formula	case	theory	remark	result
alpha-germanium	La substitutional	DFT-r2SCAN	-	number of unpaired electrons (q = +1) 0.0; number of unpaired electrons (q = 0) 1; number of unpaired electrons (q = -1) 0.0; La local moment for q = 0 (PAW sphere) 0.06 μB
a-HfO2 with an OH site density of 6.7 sites/nm²	reaction O-H* + HfCp2Cl2 → O-Hf(C5H5)Cl2* + CpH (HfCp2Cl2 = dichlorobis(cyclopentadienyl)hafnium) at a full inhibitor layer of bis(dimethylamino)dimethylsilane (bound by SiMe2(NMe2)2 + H* → SiC4H12N* + C2H7N; 1.7 per nm²), less one molecule per cell,, A = 1.19 nm², P = 10 Pa	transition-state theory on optB88-vdW//r2SCAN+rVV10	not checked against measurements; from a constrained structure, not a true saddle; one patch of a glass that a learned potential made; with estimated vibrations	log10 of the first-order rate constant for reaction of the adsorbed species, in s⁻¹, at 250 °C -10.2
pristine NiAl (110) facet	C atom (bonded to O and Co, and to Ni of the surface; one of 2 alike) of intact adsorbed CoCp(CO)2, coverage = 1.08/nm2	RPBE ΔSCF on r2SCAN+rVV10 geometries	not checked against measurements	C 1s core-electron binding energy shift (ΔCEBE) relative to C bonded to O and Co in the free CpCo(CO)2 molecule, corrected by adding the adsorbate-free surface's work function -2.30 eV
SiO2 (amorphous, 4.1 surface OH per nm²)	C atom (in a molecule with no bond to the surface; bonded to 2 H and 2 C) of intact adsorbed Si(nPr)Cl3, coverage = 0.69/nm2	HSE06 ΔSCF on r2SCAN+rVV10 geometries	not checked against measurements; one small patch, and a learned potential made the glass; the surface is metastable, as it has a lower form	core-level C 1s binding-energy shift (relative to C bonded to 2 H and 2 C in gaseous Si(nPr)Cl3) -0.84 eV
an isolated pair of neutral La and Tl atoms	lowest electronic state found, the interaction energy over the bare nuclei's repulsion	scalar-relativistic r2SCAN	not checked against measurements	screening function χ at an internuclear separation of 0.9 Å 0.00794; screening function χ at an internuclear separation of 1 Å 0.00557; screening function χ at an internuclear separation of 1.1 Å 0.00393
fcc Cu(111) / one sheet of 2H-TaS2 / fcc Cu(111) junction	listed from the bottom up, matched at 12:7:12 surface cells, strained by up to 0.4%, each crystal's close-packed rows turned from the last one's by 11° then 11°, the two leads aligned, taking the sheet's zigzag rows	r2SCAN+rVV10	an idealized interface	interlayer spacing (between the lower Cu and the 2H-TaS2) 2.21 Å; shortest Cu-S distance (between the lower Cu and the 2H-TaS2) 2.26 Å; shortest Cu-Ta distance (between the lower Cu and the 2H-TaS2) 3.80 Å
gaseous CoH	name: cobalt monohydride	CCSD(T)//ωB97X-D3(BJ)	not checked against measurements; a ground state's spin is unsure; spin-contaminated	vertical electron detachment energy of the anion 0.77 eV
the reaction cyclo[C(CH3)(SiCl3)CHCHCHCH]* → (MeCp)* + SiCl3* on Si-terminated PtSi(011) (axes b < a < c)	-	harmonic transition-state theory on optB88-vdW//rev-vdW-DF2	the same calculation in rev-vdW-DF2 missed its lab check on barriers; further bonds break past the saddle	log10 k_fwd (s⁻¹) at 200 °C -5.6; log10 k_fwd (s⁻¹) at 300 °C -2.1; log10 k_fwd (s⁻¹) at 400 °C 0.4; common logarithm of the rate constant of the back reaction in s⁻¹ per site, at 300 °C and unit coverages -8.7; log10 of the reactive sticking coefficient at 300 °C -5.9